Calculated properties

When an O atom (neighbours In at 2.05 Å (which has 5 O), In at 2.06 Å (5 O), In at 2.14 Å (5 O); 2.54 Å from the defect) at an O vacancy holding one H (charge -1; as H on metal; the missing O was bonded to 3 In and 1 Zn; nearest metals In at 1.9 Å, In at 2.2 Å, In at 2.2 Å, In at 2.4 Å and Zn at 2.9 Å) in a-InGaZnO (In:Ga:Zn = 4:2:3) is calculated with HSE06 ΔSCF on r2SCAN geometries (remark: not checked against measurements; a learned potential made the glass; it may ionize in a larger cell; metals trap two of the electrons, and in HSE06 such forms are almost never as stable as charge +1; without the cell's charged background, about 0.2 eV higher per unit of positive charge), the XPS chemical shift ΔE$_{b}$ of the O 1s level relative to its mean in the defect-free film is -1.75 eV.
When an O atom (bonded to 3 Al at 1.78 to 1.84 Å; 5.0 Å into the amorphous Al2O3 from the interface) in a stack of a-Al$_{2}$O$_{3}$/ZnO(11$\bar{2}$0) heterostructure is calculated with PBEsol ΔSCF on HSE06 geometries (remark: atoms' shifts narrowly missed their lab check; one small model of the interface; includes this model's interface dipole), the ΔBE(O 1s) vs. the ZnO interior mean is 0.03 eV, the ΔE$_{B}$(O 1s, initial state) relative to the ZnO interior mean is -1.30 eV and the final-state contribution to the O 1s core-level shift relative to the mean line inside the ZnO is 1.33 eV.
We ran r2SCAN ΔSCF on HSE06 geometries on an O atom (bonded to 2 Si at 1.61 to 1.67 Å with an angle of 148°; 1.2 Å into the amorphous SiO2 from the interface at the N face (000-1) of Al0.25Ga0.75N) in a stack of SiO$_{2}$ on polar-face Al$_{0.25}$Ga$_{0.75}$N (remark: atoms' shifts narrowly missed their lab check; one small model of the interface) and found that its ΔE$_{B}$(O 1s) referenced to the average line position inside the a-SiO$_{2}$ layer is -0.14 eV.
We ran LAK ΔSCF on r2SCAN geometries on an O atom (neighbours Ga at 1.82 Å (which has 4 O), Ga at 2.05 Å (5 O), In at 2.19 Å (5 O); 2.48 Å from the defect) at an O vacancy holding one H (charge -1; as H on metal; the missing O was bonded to 1 In and 2 Ga; nearest metals In at 1.5 Å, Ga at 1.7 Å, Ga at 2.7 Å, Ga at 3.5 Å and In at 3.7 Å) in a-In-Ga-O (cation ratio In:Ga = 1:1) (remark: not checked against measurements; a learned potential made the glass; metals trap two of the electrons, and in HSE06 such forms are almost never as stable as charge +1; without the cell's charged background, about 0.2 eV higher per unit of positive charge) and found that its XPS chemical shift ΔE$_{b}$ of the O 1s level relative to its mean in the defect-free film is -0.59 eV.
When V$_{\mathrm{O}}$-Si$_{\mathrm{Ga}}$ in IGZO (InGaZnO$_{4}$) [P2/m, no. 10] (Ga and Zn ordered in rows, charge +1, on the O site with 2 Ga at 1.88 to 2.15 Å and 2 Zn at 1.97 Å, atom: O with 1 Si at 1.63 Å and 2 Zn at 2.05 to 2.06 Å, 1.6 Å from the defect) is calculated with r2SCAN ΔSCF (remark: such values missed their lab check), the O 1s XPS chemical shift vs. the equivalent site in the defect-free crystal is 0.98 eV, the O 1s binding energy minus its site-averaged value in the defect-free lattice is 1.05 eV, the O 1s initial-state CLS vs. the equivalent site in defect-free bulk is 0.67 eV and the final-state relaxation contribution to the O 1s BE shift from the perfect-lattice value at the same site is 0.31 eV.
When an O atom (neighbours Zn at 1.93 Å (which has 4 O), Zn at 2.03 Å (4 O), Zn at 2.11 Å (4 O), In at 2.15 Å (5 O); 2.37 Å from the defect) at an O vacancy holding one H (charge -1; as H on metal; the missing O was bonded to 1 In and 3 Zn; nearest metals Zn at 1.5 Å, Zn at 2.0 Å, Zn at 2.1 Å, In at 2.1 Å and In at 3.5 Å) in a-In-Zn-O (cation ratio In:Zn = 1:3) is calculated with HSE06 ΔSCF on r2SCAN geometries (remark: not checked against measurements; a learned potential made the glass; it may ionize in a larger cell; metals trap two of the electrons, and in HSE06 such forms are almost never as stable as charge +1; without the cell's charged background, about 0.2 eV higher per unit of positive charge), the XPS chemical shift ΔE$_{b}$ of the O 1s level relative to its mean in the defect-free film is -0.32 eV.
We ran RPBE ΔSCF on r2SCAN+rVV10 geometries on an O atom (in O3Ru; bonded to Ru, and to Pt of the surface; one of 2 alike) of the adsorbed product of the step RuO4 → RuO3* + O* on bare Pt(111) (coverage 0.94 per nm²) (remark: not checked against measurements; the program warned about the relaxation's electronic state; the product may have lower forms) and found that its ΔE$_{B}$(O 1s) relative to Ru-bonded O in RuO$_{4}$ gas with the surface's pre-adsorption work function added is -3.74 eV.
When an O atom (in C2H3O2; bonded to C; accepting 2 H bonds from O) of reacted acetic acid (split into C2H3O2 (on Zr) and H (on O)) on hydroxylated monoclinic ZrO2(-111), with 4.5 bridging OH per nm² (coverage 0.75 per nm²) is calculated with HSE06 ΔSCF on r2SCAN+rVV10 geometries (remark: not checked against measurements; other products may be lower), the O 1s core-level shift (CLS) from the line of O bound to C in gas-phase AcOH is -1.76 eV.
We ran PBEsol ΔSCF on r2SCAN geometries on V$_{\mathrm{O}}$-S$_{\mathrm{O}}$ in monoclinic gallium oxide (charge 0, on the O site with 3 Ga at 1.84 to 1.94 Å, atom: O with 3 Ga at 1.84 to 1.96 Å, 2.8 Å from the defect) (remark: such values missed their lab check) and found that its O 1s XPS chemical shift vs. the equivalent site in the defect-free crystal is 0.16 eV and its O 1s binding energy minus its site-averaged value in the defect-free lattice is -0.06 eV.
We ran r2SCAN ΔSCF on HSE06 geometries on an O atom (bonded to 2 Si at 1.60 to 1.64 Å with an angle of 146°; 3.2 Å from the defect's centre; 0.8 Å into the amorphous SiO2 from the interface) at a Si dangling bond (backed by two Si and one Ge, a model of the Pb1 centre) (charge -1; 0.7 Å into the Si0.75Ge0.25 from the interface) in a stack of SiO$_{2}$ on (001)-oriented Si$_{0.75}$Ge$_{0.25}$ strained to match the silicon lattice (remark: atoms' shifts narrowly missed their lab check; one small model of the interface; the alloy is an ordered stand-in) and found that its O 1s BE shift (reference: mean peak position inside the amorphous SiO$_{2}$, defect absent) is -1.35 eV.
We ran r2SCAN ΔSCF on HSE06 geometries on an O atom (bonded to 3 Hf at 2.04 to 2.21 Å; 5.4 Å into the amorphous HfO2 from the interface) in a stack of amorphous La2O3 on amorphous HfO2 (remark: atoms' shifts narrowly missed their lab check; one small model of the interface; includes this model's interface dipole) and found that its ΔE$_{B}$(O 1s) referenced to the average line position inside the a-La$_{2}$O$_{3}$ layer is 1.08 eV.
We ran PBEsol ΔSCF on r2SCAN geometries on C on O's site next to interstitial H in bixbyite In2O3 [Ia-3] (charge -1, atom: O with 4 In at 2.09 to 2.36 Å, 2.8 Å from the defect) (remark: such values missed their lab check) and found that its O 1s BE shift vs. pristine crystal is -0.74 eV.